DFT results

compound	space group	theory	shear modulus [GPa]	Young's modulus [GPa]
zinc-blende FeN	F-43m	DFT (PBEsol)	78	215
CrNb₆O₄	I4mm	DFT (r2SCAN)	109	277
Li4CoFeS4	P-42m	DFT (r2SCAN)	35	86
Ga₃InN₄	Cm	DFT (r2SCAN)	94	241
BGeMn₃Nb₃Si	P6̄	DFT (PBEsol)	134	336
KInSn4S10	C2/m	r2SCAN+rVV10	19	48
F₂Li₄O	R3̄m	DFT (r2SCAN)	44	108
Ga₂MnMoRu₃Ti	Cmme	DFT (r2SCAN)	93	242